Calculated properties

InAl3P4 (space group P-43m), iridium substitutional on aluminum, alloy with an ordered atomic arrangement by HSE06 => emission FWHM at 300 K for electron capture in charge state +1 0.23 eV
cubic ZnS, palladium substitutional on zinc by HSE06 => emission FWHM at 300 K for electron capture in charge state 0 0.32 eV
ScAl7N8 (space group Cm), gadolinium substitutional on scandium, alloy with an ordered atomic arrangement by HSE06 => emission FWHM at 300 K for electron capture in charge state +1 0.59 eV
luzonite Ga3AlAs4, ruthenium substitutional on aluminum, alloy with an ordered atomic arrangement by DD-RSH-CAM => 300 K emission peak width (FWHM) for capture of a VBM hole by the -1 charge state 0.26 eV
MgZnO2 (space group Pmc21), Be on Mg's site, an ordered alloy by DD-RSH-CAM => emission FWHM at 300 K for electron capture in charge state +1 0.76 eV
InAlP2 (space group P-4m2), arsenic substitutional on indium by HSE06 => emission FWHM at 300 K for electron capture in charge state +1 0.27 eV
rhombohedral BaTiO3, interstitial iron by HSE06 (remark: a lower state may be missing; this method missed its lab check on levels) => 300 K emission peak width (FWHM) for capture of a VBM hole by the +2 charge state 0.73 eV